Calculated properties

According to r2SCAN+rVV10, the (110) surface of silver has an Ag d-band center relative to E_F, topmost layer of -4.32 eV.
At the r2SCAN+rVV10//rev-vdW-DF2 level, the reaction NH* → H* + N* on Si-terminated C54-TiSi2(111) (remark: not checked against measurements) shows a reaction energy relative to isolated adsorbed species, without coadsorbate interactions of -0.13 eV.
According to LAK on r2SCAN geometries, an O atom (bonded to 1 In, 1 Ga and 1 Zn; to 2 In, 1 Ga and 1 Zn without the defect; 3.20 Å from the defect) at an O vacancy (charge 0; the missing O was bonded to 3 In and 1 Zn; nearest metals In at 1.8 Å, In at 2.0 Å, Zn at 2.1 Å, In at 2.6 Å and Ga at 3.3 Å) in In-Ga-Zn oxide (amorphous, 2:1:1 metal atomic ratio) (remark: such values missed their lab check; a learned potential made the glass) has an oxygen-17 quadrupolar coupling C_Q of -3.24 MHz.
According to LAK on r2SCAN geometries, an In atom (neighbours O at 2.07, 2.15, 2.16, 2.20 and 2.23 Å; nearest metal Zn at 3.23 Å; 4.2 Å from the defect) at interstitial H (charge 0; as H on metal; nearest metals Zn at 1.7 Å, In at 1.9 Å, In at 2.8 Å, Zn at 2.9 Å and Zn at 3.0 Å) in In-Ga-Zn oxide (amorphous, 3:1:2 metal atomic ratio) (remark: a learned potential made the glass; the structure isn't a minimum in HSE06; this form is never the stable one in HSE06) has a s-orbital spin population in the atom's PAW sphere of -0.004 electrons, a p-orbital spin population in the atom's PAW sphere of -0.004 electrons and a d spin density integrated over the atom's PAW sphere of 0.002 electrons.